First-principles data

Ga$_3$Co$_4$Ti (space group I4/mmm, #139), pressure: 9 GPa by CHGNet 0.3.0 (machine-learned potential) => volume 12 Å³ per atom
Ti$_3$TaC$_2$Si$_2$ (space group Pmm2, #25), pressure: 9 GPa by r2SCAN => volume 13 Å³ per atom
Ir$_2$NpSi$_2$ (space group P4/nmm, #129) by HSE06 (remark: not the ground state) => volume 17 Å³ per atom
anti-Ruddlesden–Popper Bi$_2$Ca$_4$O, uniaxially strained by +1.5% along [100] by HSE06 => volume 27 Å³ per atom